{"compound": "ordered Mo0.5W0.5Te2", "space_group": "P-6m2", "method": "rVV10", "electron band mass [m_0]": 0.50}
{"compound": "ZrSn4S8Se2", "space_group": "P3m1", "method": "PBE+D3(BJ)", "electron band mass [m_0]": 0.58}
{"compound": "Pb3HfSn2O9", "space_group": "Cmmm", "method": "SCAN", "remark": "doubtful", "electron band mass [m_0]": 0.32}
{"compound": "Ge2SSe", "space_group": "Amm2", "method": "revPBE", "electron band mass [m_0]": 0.23}
{"compound": "HfWO5", "space_group": "Pmn2_1", "system": "-1.5% [100] uniaxial strain, lateral dimensions fixed", "method": "RPBE", "electron band mass [m_0]": 0.81}
{"compound": "2H-WSSe", "space_group": "P6_3mc", "method": "GFN1-xTB (tight binding)", "electron band mass [m_0]": 0.62}
{"compound": "Ga2PAs", "space_group": "Pmn21", "system": "+1% biaxial strain in the (001) plane", "method": "LDA+SOC", "electron band mass [m_0]": 0.05}
{"compound": "HfSnGe2O8", "space_group": "Cmm2", "system": "-1.2% equibiaxial strain in (010)", "method": "mBJ", "electron band mass [m_0]": 0.37}
{"compound": "SnBr2", "space_group": "Pnma", "method": "vdW-DF-C09", "electron band mass [m_0]": 0.98}
{"compound": "LuYAl2O6", "space_group": "P4/mmm", "method": "PBE", "electron band mass [m_0]": 0.47}
{"compound": "PbCdTe2", "space_group": "P3m1", "system": "under 0.5 GPa pressure", "method": "LDA", "electron band mass [m_0]": 0.28}
{"compound": "double perovskite LiSr2ReO6", "space_group": "Fm-3m", "system": "+2% [111] uniaxial strain", "method": "r2SCAN", "electron band mass [m_0]": 0.98}